Computed values

We ran DFT (LDA) on a (0001) slab of Mg3 Sn1 (approximately 10 Å thick) (remark: doubtful) and found that its D(E) averaged from about 0.2 eV below to about 0.2 eV above E_F is 0.360 states/eV per atom.

When the (101) surface of Hf2Si [I4/mcm] (14.0 Å film) is calculated with DFT-PBEsol, the D(E) averaged from about 0.2 eV below to about 0.2 eV above E_F is 0.568 states/eV per atom.

When an atomically thin sheet of Bi5 Sb1 Te9 is calculated with DFT (LDA) (remark: doubtful: it includes the strain energy of another functional's geometry), the heat of formation is -0.12 eV/atom.

We ran DFT (LDA) on a (111) slab of cubic magnesium stannide (d_slab = 7.9 Å) and found that its ionization potential is 3.77 eV.

When vanadium(II) fluoride [P4_2/mnm] is calculated with LDA+U, the highest spin magnetic moment among all atomic sites is 2.758 μB.

We ran SevenNet-l3i5 (machine-learned potential) on a neutral Au_P center in As1 Au1 K5 P1 [P6_3mc] (pure-element reservoirs, 32-atom supercell) and found that its ΔE_f is 0.69 eV.

We ran DFT-PBEsol on W2Cr5 [C2/m] and found that its heat of formation is 0.10 eV/atom.

When a (010) slab of Co1 Ge3 Hf3 Pd2 [Amm2] (d_slab = 11.8 Å) is calculated with DFT-PBE, the D(E) averaged from about 0.2 eV below to about 0.2 eV above E_F is 0.516 states/eV per atom.

When a (100) slab of Mn1 Ta1 [Cmmm] (d_slab = 11.1 Å) is calculated with DFT-r2SCAN (remark: doubtful: it includes the strain energy of another functional's geometry), the E_surf is 1.93 J/m2.

We ran MACE-MPA-0 (machine-learned potential) on a (11-20) slab of WC-type molybdenum phosphide (d_slab = 6.5 Å) and found that its E_surf is 2.29 J/m2.

When a Pd_Ni center in Ni1 Si4 Ti1 [R-3m] (1 of 4 replaced) is calculated with PET-OMat-S (machine-learned potential), the substitutional energy is 0.56 eV.

When NiPt3GeSi3 [Pm] is calculated with DFT-PBE, the mean nearest-neighbour (NN) distance of nickel for a coordination number of 10 is 2.613 Å and the mean nearest-neighbour (NN) distance of platinum for a coordination number of 10 is 2.692 Å.

We ran PBE+D3(BJ) on a neutral V_S center (next to 2 Ta and 1 W) in Re1 S8 Ta2 W1 [Pmm2] (calculated in a cell of 24 atoms) and found that its mean radial displacement of the defect's first coordination shell (positive outward) is -0.081 Å and its displacement d_max of the most displaced host atom is 0.112 Å.

We ran LAK on GaBP2 [R3m] and found that its hole eff. mass (directional harmonic avg.) is 0.277 m0.

We ran PET-OMat-S (machine-learned potential) on a (11-20) slab of Al1 As3 Ga1 In1 [P3m1] (d_slab = 4.1 Å) and found that its E_surf is 0.43 J/m2.

We ran MACE-MPA-0+D3(BJ) (machine-learned potential) on W3MoS4TeSe3 [Pm] and found that its V/N is 19.7 Å^3/atom.

When a (10-10) slab of Al1 Ga2 In3 N6 [P31m] (d_slab = 15.2 Å) is calculated with DFT-PBE, the mean nearest-neighbour distance is 1.975 Å, the vertical distance between the film's topmost and bottommost nuclei is 13.95 Å and the shortest interatomic contact is 1.873 Å.

When ζ-niobium pentoxide is calculated with HSE06@PBE, the calculated width of the largest electronic gap close to E_F is 4.442 eV and the calculated E_gap (HOMO-LUMO) is 4.442 eV. Experimentally, Nb2O5 (phase not stated) has a band gap of 3.4 eV (n-type).

When ordered InP0.6Sb0.4 [I-4m2] is calculated with DFT-PBEsol, the bulk modulus B is 55 GPa.

When a (111) slab of Ag1 Co3 [Pm-3m] (d_slab = 6.4 Å) is calculated with DFT-PBE, the total magnetic moment per atom is 1.34 μ_B/atom.

We ran DFT-PBE on the (010) surface of HfZrO4 [Pmmn] (5.4 Å film) and found that its E_surf is 1.64 J/m2.

When the (001) surface of fcc La [Fm-3m] (15.4 Å film) is calculated with DFT-r2SCAN, the electron work function is 2.69 eV. In the lab, La (α, hexagonal, P63/mmc) shows a work function of 3.5 eV.

When Eu3Zn6As5P [P31m] is calculated with MACE-MPA-0 (machine-learned potential), the G_Hill is 31.38 GPa, the Hill Young's modulus E_H is 80.32 GPa, the highest Γ-point phonon frequency of the simulation cell is 260.0 cm^-1, the mixing enthalpy with respect to P-3m1 EuZn2P2 and P-3m1 EuZn2As2 is 1.488 meV atom⁻¹, the Voigt-Reuss-Hill Poisson ratio ν_VRH is 0.280 and the polycrystalline P-wave velocity is 4.006 km/s.

When a (11-20) slab of Al4 Cu1 Ru1 [R-3m] (d_slab = 4.1 Å) is calculated with DFT-PBEsol, the D(E) averaged from about 0.2 eV below to about 0.2 eV above E_F is 0.751 states/eV per atom.